- AlN(10-10), with one OH on each top Al and one H on each top N, F atom (bonded to W; one of 5 alike) of intact adsorbed WF6, coverage 1.08 per nm²: HSE06 ΔSCF on r²SCAN+rVV10 geometries (remark: its lab check passed, but had no case like this; the surface is metastable, as it has a lower form; partly dissociated, with a bond stretched by over 18%; at best metastable, as a reacted form is lower; a bond of the surface opens) F 1s core ionization energy (relative to the vacuum level of the surface with no adsorbate, calibrated using one experimental peak) 690.43 eV